Y2Cu3AgAl4 (space group P-4m2); r2SCAN; bulk modulus 98 GPa
RhRuS₄ (space group P2₁/c); r2SCAN; shortest S–S bond length 2.16 angstrom; Ru–S nearest-neighbor distance 2.35 angstrom; Rh–S nearest-neighbor distance 2.39 angstrom